| Compound | System | Theory | Remark | ¹⁷O C_Q [MHz] |
|---|---|---|---|---|
| amorphous phase of InGaZnO₄ (270 K/ps quench) | O atom (bonded to 1 In, 1 Ga and 1 Zn; 2.85 Å from the defect) at an O vacancy holding one H (charge -1; as H on metal; the missing O was bonded to 2 In and 2 Zn; nearest metals Zn at 1.9 Å, In at 2.0 Å, In at 2.5 Å, Zn at 2.8 Å and In at 3.5 Å) | HSE06 on r2SCAN geometries | such values missed their lab check; a learned potential made the glass; metals trap two of the electrons, and in HSE06 such forms are almost never as stable as charge +1; includes a lasting rearrangement of the glass | 5.94 |